First-principles data

monoclinic BaLa5Se6 (C2/m, #12)
functional: r2SCAN+rVV10
Ba 5p electron count per atom (filled states): 5.9
centre of gravity of the occupied Ba 5p states with respect to the Fermi energy: -14.02 eV
La 5d electron count per atom (filled states): 2.1
La 4f electron count per atom (filled states): 0.2
centre of gravity of the occupied La 4f states with respect to the Fermi energy: -2.37 eV
Se 4p electron count per atom (filled states): 4.6

Li4Fe2WTeO12 (P1)
functional: r2SCAN+U
first-neighbor distance r(Fe–O): 1.79 Å
first-neighbor distance r(W–O): 1.83 Å
first-neighbor distance r(Te–O): 1.87 Å
first-neighbor distance r(Li–O): 1.94 Å

monoclinic Ba3Cu2Ge4 (C2/m, #12)
functional: r²SCAN
Ge 4p electron count per atom (filled states): 3.5
centre of gravity of the occupied Ge 4p states with respect to the Fermi energy: -2.08 eV

orthorhombic Sr3Ir8B6 (Fmmm, #69)
functional: r²SCAN
DOS at E_F: 0.20 per eV per atom